Calculated properties

Ti3CoAl8 in P2/m by DFT (r2SCAN) → unit cell dimension a 5.539 Å, cell parameter along the b axis 3.904 Å, unit-cell edge length c 8.656 Å
In3AsSSe2 in Pmn21, (100) slab, 6.2 Å thick by DFT-PBEsol → calculated electronic band gap 1.07 eV
RhPt2Ga2 in P-3m1, (11-20) surface, 8.2 Å film by r2SCAN+SOC → work function 4.89 eV
NbTa6, (100)-oriented film, ~10 Å thick ({210} of the parent cubic lattice), outermost Ta replaced by Zr by DFT-PBEsol → near-Fermi-level density of states (DOS, window half-width ≈ 0.2 eV) 1.327 states/eV per atom
Pt4SrB in P6/mmm by DFT (LDA) → near-Fermi-level density of states (DOS, window half-width ≈ 0.4 eV) 0.523 states/eV per atom
ZnPo in F-43m, (110) surface, 15.5 Å film by hybrid DFT (HSE06) → ionization potential (IP) 5.12 eV
Zr2SSe2Te in Cm, two-dimensional crystal, thickness of 2 layers by HSE06+D3(BJ) → calculated minimum direct band gap 0.562 eV
Ni9MoTi2 in P4/mmm, Ni_Ti^0 defect, relative to the pure elements, supercell of 48 atoms by DFT (LDA) (remark: doubtful: it includes the strain energy of another functional's geometry) → energy of formation 1.04 eV
CoSi4 in P3121, Va_Si^0 defect (site 3 of 3), supercell of 30 atoms, under silicon-rich conditions by DFT (r2SCAN) → energy of formation 1.48 eV
Heusler HfPd2Al in Fm-3m by DFT (r2SCAN) → near-Fermi-level density of states (DOS, window half-width ≈ 0.2 eV) 0.555 states/eV per atom, average vF 4.993 10⁵ m/s
AlAg2Ba in P63/mmc by DFT-PBEsol (remark: without LO-TO splitting) → highest optical phonon frequency at Γ 261 1/cm
In2Hf4BN in P-3m1, Si_In defect, 1-in-8 replacement by DFT-PBEsol → near-Fermi-level density of states (DOS, window half-width ≈ 0.4 eV) 0.391 states/eV per atom
Ni6ScGe4 in P-6m2, Si_Ge defect (9-fold site), 1-in-12 replacement by DFT-PBEsol → near-Fermi-level density of states (DOS, window half-width ≈ 0.4 eV) 0.508 states/eV per atom
MnCaCsCl6 in C2, (100) slab, 3.5 Å thick by HSE12 → calculated electronic band gap 2.67 eV
CoHgC4N4S4 in I-4, B_C defect, doped with 25% boron by TASK → cell spin magnetic moment 4.001 Bohr magnetons, largest local spin magnetic moment μ_spin 2.905 Bohr magnetons
ordered PtS0.8Se1.2 in P-3m1, Va_Pt^0 defect (site 3 of 3), relative to the pure elements, supercell of 60 atoms by r2SCAN+D3(BJ) → energy of formation 4.38 eV
CuY2Mg2 in Ibam, (110) slab, 11.5 Å thick by r2SCAN+D3(BJ)+SOC → calculated electronic band gap 0.00 eV
ZrAgCu2LiSe4 in P-42m by DFT-PBEsol → CBM effective mass 0.27 m₀
Al3As2Sb in Pm, neutral As vacancy (site 3 of 4), 48-atom cell by r2SCANh → cell spin magnetic moment 1 Bohr magnetons, largest local spin magnetic moment μ_spin 0.104 Bohr magnetons
matlockite-type BaFI in P4/nmm, (100) slab, 4.6 Å thick by BLYP (remark: doubtful: it includes the strain energy of another functional's geometry) → surface energy 0.04 J/m^2
CdO (cadmium oxide), (10-10)-oriented film, about 13 Å thick, with tellurium in place of the outermost oxygen by TASK (remark: doubtful) → work function 3.77 eV
Ca2NI in P63/mmc by TASK → calculated maximum bandgap in the neighbourhood of the Fermi energy 3.475 eV, calculated electronic gap between occupied and empty levels 3.475 eV
Ag2NaPS4 in I-42m by r2SCAN+rVV10 → calculated maximum bandgap in the neighbourhood of the Fermi energy 2.016 eV, calculated electronic gap between occupied and empty levels 2.016 eV
Bi2Pd9Hf in P4/mmm, Va_Pd^0 defect (site 2 of 4), relative to the pure elements, supercell of 24 atoms by DFT-PBEsol → energy of formation 0.64 eV